Calculated properties

formula, case, theory, remark, log10 of the rate constant of the forward reaction in s⁻¹ at 200 °C, log10 of the rate constant of the forward reaction in s⁻¹ at 300 °C, log10 of the rate constant of the forward reaction in s⁻¹ at 400 °C
"(CH3)3CNH2* → CH3C(CH2)(CH3)NH2* + H* on Ru(0001) with 1.9 nm⁻² of preadsorbed 1,3-cyclohexadiene", "1.59 nm² cell, chd: 1,3-cyclohexadiene", harmonic transition-state theory on RPBE//rev-vdW-DF2, "may be too fast, as any rise to the separated fragments isn't counted; the reactant is unbound in this method, so this means little", 2.6, 4.2, 5.4